trigonal WNb$_2$CN$_2$ (space group No. 156), (11-20) surface plane, 5.9 Å thin film / r²SCAN (remark: doubtful: it includes the strain energy of another functional's geometry) / surface energy σ 3.3 J/m2
GeSi3C4 (space group Cm), (010) surface, 7.1 Å film / PET-OMat-S (machine-learned potential) / surface energy σ 1.0 J/m2
Si2C3 (space group C2/m), (001) surface, 16.9 Å film / Tersoff (force field) / surface energy σ 2.3 J/m2
monoclinic NbAs$_2$ (space group No. 12), (010) surface plane, 3.4 Å thin film / SevenNet-0 (machine-learned potential) / surface energy σ 0.9 J/m2
orthorhombic CuNbZrLi (space group No. 25), (010) surface plane, 15.2 Å thin film / MACE-MPA-0 (machine-learned potential) / surface energy σ 1.2 J/m2
GaP, (110) surface plane, 9.7 Å thin film / PBE+D3 (remark: doubtful: it includes the strain energy of another functional's geometry) / surface energy σ 1.0 J/m2 [measured: surface energy 1.9 J/m² (zinc-blende, (110) face)]
cubic AuLa (space group No. 221), (110) surface plane, 5.3 Å thin film / PET-MAD-S 1.6 (machine-learned potential) / surface energy σ 0.8 J/m2
rhombohedral ZnCdMg$_2$S$_4$ (space group No. 166), (11-20) surface plane, 5.5 Å thin film / SevenNet-0 (machine-learned potential) / surface energy σ 0.8 J/m2
NbPSe (space group Immm), (100) surface, 8.6 Å film / r²SCAN / surface energy σ 1.2 J/m2
rhombohedral Bi (space group R-3m), (11-20) surface, 11.5 Å film / PET-MAD-S 1.6 (machine-learned potential) / surface energy σ 0.5 J/m2 [measured: Bi (phase not stated): mean surface energy 0.55 J/m² (523 K)]
AlSb, (110) surface plane, 8.8 Å thin film / r²SCAN / surface energy σ 0.6 J/m2
RbLiO (space group P63/mmc), (11-20) surface, 6.8 Å film / r2SCAN+rVV10 (remark: doubtful: it includes the strain energy of another functional's geometry) / surface energy σ 0.7 J/m2
orthorhombic PdPtGeSi (space group No. 26), (010) surface plane, 6.1 Å thin film / r2SCAN+SOC (remark: doubtful: it includes the strain energy of another functional's geometry) / surface energy σ 1.6 J/m2
w-BN, (10-10) surface plane, 8.8 Å thin film / revPBE (remark: doubtful: it includes the strain energy of another functional's geometry) / surface energy σ 1.8 J/m2
cubic HgY (space group No. 221), (110) surface plane, 15.6 Å thin film / GGA-PBEsol / surface energy σ 1.0 J/m2
tetragonal Al$_5$Ni$_2$IrRu$_2$ (space group No. 99), (110) surface plane, 6.3 Å thin film / PET-OMat-S (machine-learned potential) / surface energy σ 1.9 J/m2